DFT results

Compound & Space group & Theory & Lattice parameter a [Å] & Cell parameter along the b axis [Å] & Length of lattice vector c [Å] & D_calc [g/cm3] & Mean nearest-neighbor separation [Å] & Cell angle beta (conventional cell) [degrees] \\
\hline
Cd1 Hg2 S3 & No. 9 & DFT-HSE06 & 7.238 & 12.54 & 7.243 & 6.540 & 2.554 & 109.5 \\